When the reaction AlCl3* + CuCl* → AlCl4* + Cu* on Al/Cu-terminated η2-CuAl(001) (axes b < c < a) is calculated with harmonic transition-state theory on RPBE//rev-vdW-DF2 (remark: only an estimate, as no saddle converged; further bonds break past the saddle), the log10 of the forward rate constant in s⁻¹ (200 °C, per site at unit coverages) is 4.0, the log10 of the forward rate constant in s⁻¹ (300 °C, per site at unit coverages) is 5.5, the log10 of the forward rate constant in s⁻¹ (400 °C, per site at unit coverages) is 6.6 and the log10 of the backward rate constant in s⁻¹ (300 °C, per site at unit coverages) is 12.6. When an intermediate of the gas-phase ligand exchange Pt(acac)2 + Al(CH3)2Cl → Pt(acac)Cl + Al(acac)(CH3)2 (singlet, with both the old and the new bonds; acac: acetylacetonate) is calculated with r2SCAN-D4//ωB97X-D3(BJ) (remark: not checked against measurements), the enthalpy at 298 K relative to the separated reactants is -80.5 kJ/mol. We ran rev-vdW-DF2 on CH₃NCH/IrSi(011) (b < a < c setting, Si-terminated) with 7.6 Si/nm² preadsorbed (1.57 nm² cell) and found that its shortest bond from adsorbate C to surface Si is 1.96 Å, its shortest bond from adsorbate N to surface Si is 1.79 Å, its longest C-H bond length within the adsorbate is 1.11 Å and its longest C-N bond length within the adsorbate is 1.45 Å. We ran PBEsol on HSE06 geometries on an N vacancy (charge -1; 3.2 Å into the amorphous Si3N4 from the interface; nearest its centre are Si at 0.8 Å, Si at 1.7 Å and Si at 2.3 Å) in a stack of Si3N4 on Si(001) (remark: atoms' shifts narrowly missed their lab check; one small model of the interface) and found that its initial-state Si 2p binding-energy shift caused by the defect (one atom 0.8 Å from the defect's centre) is -1.30 eV, its initial-state Si 2p binding-energy shift caused by the defect (one atom 1.7 Å from the defect's centre) is -0.32 eV, its initial-state Si 2p binding-energy shift caused by the defect (one atom 2.3 Å from the defect's centre) is -1.19 eV, its initial-state N 1s binding-energy shift caused by the defect (one atom 2.4 Å from the defect's centre, the lower in value of 2 sorts there) is -0.31 eV, its initial-state N 1s binding-energy shift caused by the defect (one atom 2.4 Å from the defect's centre, the higher in value of 2 sorts there) is -0.23 eV and its initial-state N 1s binding-energy shift caused by the defect (one atom 2.5 Å from the defect's centre) is 0.03 eV. When Hf on Si's site next to Hf on Si's site in β-Si3N4 (P63/m) (in its lowest form at each charge) is calculated with HSE06 (remark: the supercell may bias an open shell's anisotropy; not checked against measurements), the change in formation energy at a hydrostatic volume change of -1.5% (charge -1, Fermi level at the valence band top) is 611 meV, the change in formation energy at a hydrostatic volume change of +1.5% (charge -1, Fermi level at the valence band top) is -603 meV, the change in formation energy at -2% biaxial strain in the (001) plane (charge -1, Fermi level at the valence band top) is 890 meV, the change in formation energy at +2% biaxial strain in the (001) plane (charge -1, Fermi level at the valence band top) is -969 meV, the change in formation energy at -1% strain under uniaxial stress along [100] in the most favourable orientation (charge -1, Fermi level at the valence band top) is 48 meV and the change in formation energy at +1% strain under uniaxial stress along [100] in the most favourable orientation (charge -1, Fermi level at the valence band top) is -183 meV. When SiH₂Cl₂(ads) → SiHCl₂(ads) + H(ads) on Mo₃Si(110) (Si termination, Br precoverage 7.4 nm⁻²) (1.35 nm² cell) is calculated with optB88-vdW//rev-vdW-DF2 (remark: the same calculation in rev-vdW-DF2 missed its lab check on clean surfaces' barriers; an adsorbed state may be short-lived; the saddle has no imaginary mode on a rigid slab; the layer rearranges into a higher form than its reference, and a lower one may exist), the reverse activation barrier from the separately adsorbed products is 0.22 eV. We ran binary-encounter-Bethe (BEB) theory on G0W0 levels//ωB97X-D3(BJ) on gaseous Y(EtCp)3 (name: tris(ethylcyclopentadienyl)yttrium) (remark: not checked against measurements) and found that its total electron-impact ionization cross section at 8 eV is 0.285 Å², its total electron-impact ionization cross section at 10 eV is 2.59 Å², its total electron-impact ionization cross section at 12 eV is 5.16 Å², its total electron-impact ionization cross section at 15 eV is 12.0 Å², its total electron-impact ionization cross section at 20 eV is 24.9 Å² and its total electron-impact ionization cross section at 30 eV is 43.2 Å². We ran HSE06 on Mg on Si's site next to P on Si's site in alpha-quartz SiO2 (P3221) (net spin 0 μB at charge +1 and 1 μB at charge 0, in a metastable form at charge 0) (remark: it has rearranged away from the named sites) and found that its transition level above valence band (+1/0) is 1.31 eV and its transition level below conduction band (+1/0) is 6.51 eV. We ran RPBE//rev-vdW-DF2 on the surface reaction SiH₂I₂_ad → SiHI₂_ad + H_ad on Si-terminated WSi₂(112) (tetragonal phase) in the presence of 12.9 coadsorbed O per nm² (1.24 nm² cell) (remark: not checked against measurements; the surface itself rearranges; it may split as it lands; may include a further rebuilding of the surface) and found that its reaction energy (each species adsorbed separately) is -0.18 eV. When neutral Al–As bond hydrolysis in Al(OH)₂(H₂O)–AsH₂ (AlAs cluster model) in water (3 further explicit waters, in pure water, hydrolysis) is calculated with r2SCAN-D4/SMD//B3LYP-D4 (remark: this method missed its lab check; includes the metal's uptake of water; the metal may hold too few waters), the Gibbs energy of the reactant complex relative to the separated reactants (25 °C) is -22.8 kJ/mol, the Gibbs energy of the first transition state relative to the separated reactants (Al-As breaks, 25 °C) is 12.5 kJ/mol, the Gibbs energy of the intermediate relative to the separated reactants (with the bond broken and no new group other than water on the metal, 25 °C) is -9.3 kJ/mol and the Gibbs energy of the product complex relative to the separated reactants (25 °C) is -88.9 kJ/mol. When a substitutional cobalt impurity at the lanthanum site (CoLa) in A-type lanthanum oxide is calculated with r2SCAN with HSE06 band edges (remark: less sure for a partly filled d or f shell; r2SCAN misplaces the host's 4f levels; the host's gap may be too narrow; this method missed its lab check), the transition level above valence band (+3/+1) is 0.81 eV, the transition level below conduction band (+3/+1) is 4.48 eV, the transition level above valence band (+1/0) is 1.56 eV, the transition level below conduction band (+1/0) is 3.72 eV, the transition level above valence band (0/-1) is 2.43 eV and the transition level below conduction band (0/-1) is 2.86 eV. We ran r²SCAN on gallium on the arsenic site near the HfO₂/GaAs(110) interface (3.1 Å into the GaAs from interface 1, the upper (110) face of GaAs against HfO2, at a site bonded to 4 Ga) (remark: one site in one model; a metastable level in HSE06; the same calculation in HSE06 missed its lab check) and found that its transition level above valence band of GaAs (0/-1) is 0.50 eV and its transition level above valence band of GaAs (-1/-2) is 0.37 eV. When a free-standing (101̄0) slab, 3.05 nm thick, of TaN (tantalum nitride) (P6̄m2) (24 atomic layers, unlike faces with the top one Ta-terminated, 300 K, current along [0001], by projection on atomic spheres) is calculated with r²SCAN, the share of the ballistic conductance (layer 13 from the top, Ta) is 1.4 %, the share of the ballistic conductance (layer 14 from the top, N) is 0.2 %, the share of the ballistic conductance (layer 15 from the top, Ta) is 1.3 %, the share of the ballistic conductance (layer 16 from the top, N) is 0.2 %, the share of the ballistic conductance (layer 17 from the top, Ta) is 2.1 % and the share of the ballistic conductance (layer 18 from the top, N) is 0.3 %. We ran r²SCAN on a substitutional nitrogen impurity at the sulfur site (NS) in 2H-tungsten disulfide (P6₃/mmc) (2H polytype, at the measured lattice, charge 0, C3v symmetry, local vibrational mode: the highest of 3) and found that its share of the mode's kinetic energy (on the defect's N) is 0.91 and its angle of the motion from the c axis (for the defect's N) is 4 degrees. We ran PBEsol ΔSCF on r2SCAN geometries on an O atom (bonded to 4 Hf at 2.12 to 2.21 Å; 2.6 Å from the defect's centre; 4.2 Å into the monoclinic HfO2(010) from the electrode's outer plane) at N on O's site (4.5 Å into the monoclinic HfO2(010) from the electrode's outer plane) in a stack of monoclinic HfO2(010) between Mo(110) electrodes with 5.6 more O per nm² (remark: atoms' shifts narrowly missed their lab check; one small model of the interface) and found that its core-level O 1s binding-energy shift (relative to the same atom without the defect) is -0.20 eV, its initial-state part of the O 1s shift (relative to the same atom without the defect) is -0.19 eV and its final-state (screening) part of the O 1s shift (relative to the same atom without the defect) is -0.01 eV. We ran r²SCAN on a free-standing (111) slab, 0.71 nm thick, of Au (gold) (Fm3̄m) (3 atomic layers, with 6.8 O atoms/nm² adsorbed in an ordered layer on the top face) (remark: not checked against measurements; partly reconstructed from the ideal cut; the adsorbed layer is unstable against desorbing as molecules) and found that its adsorption energy per O atom (against ½ O2, negative if bound, without zero-point energy) is 0.16 eV.